{"formula": "Al1 As1 Ga2 S1 Te2", "sg": "Cm", "xc": "vdW-DF-cx", "remark": "doubtful: it includes the strain energy of another functional's geometry", "formation energy referenced to the Cm phases of Ga2AlAsTe3 and Ga2AlAsS3 [meV atom⁻¹]": -10.80}